Calculated properties

r2SCAN meta-GGA predicts that neutral lithium in an interstitial position in orthorhombic AuO3Sc [Cmmm] (30 atoms/cell) has a maximum atomic displacement in the host lattice of 0.249 angstrom. r²SCAN+rVV10 gives the (100) surface of tetragonal CoCuTi6 [I4/mmm] (slab thickness = 10.5 Å) a DOS near EF (about ±0.2 eV) of 1.117 states/eV per atom. r2SCAN meta-GGA predicts that hexagonal Cu7Ni2 [P-62m] has a DOS near EF (about ±0.4 eV) of 0.637 states/eV per atom. HSE12 gives the (10-11) surface of rhombohedral GaGeSb [R-3m] (slab thickness = 14.5 Å) a workfunction of 4.6 eV. DFT (PBEsol) gives the (11-20) surface of rhombohedral ordered Cd0.8Zn0.2Se0.4Te0.6 [R3m] (slab thickness = 6.6 Å) a calculated electronic band gap of 1.5 eV. r²SCAN+D3(BJ) predicts that the (110) surface of cubic O6Ra2TaTl [Fm-3m] (slab thickness = 6.0 Å) (remark: doubtful: it includes the strain energy of another functional's geometry) has a surface energy of 1.3 J/m2. r²SCAN+SOC predicts that a neutral Ge vacancy in Al5Ge [Cmmm] (36-atom cell, Ge-rich) (remark: doubtful: it includes the strain energy of another functional's geometry) has a formation energy E_f of 0.2 eV. HSE06 hybrid DFT predicts that ZrOs3B2 [P6/mmm] (remark: doubtful: it includes the strain energy of another functional's geometry) has a formation energy from the elements of -0.4 eV atom⁻¹. DFT (PBEsol) gives monoclinic ordered Ba1.5Sr1.25Ca0.25Mg [C2/m] a formation energy from the elements of 0.0 eV atom⁻¹. DFT (PBEsol) gives a neutral Pt vacancy in ZrIr2Pt [P4/mmm] (32-atom cell) a DOS near EF (about ±0.4 eV) of 0.612 states/eV per atom. r2SCAN meta-GGA predicts that the (010) surface of Ta4Pd [Fmmm] (4.5 Å film) has a workfunction of 4.5 eV. vdW-DF-cx gives rhombohedral Ni2PdSi4 [R-3m] (remark: doubtful: it includes the strain energy of another functional's geometry) a formation energy from the elements of -0.4 eV atom⁻¹.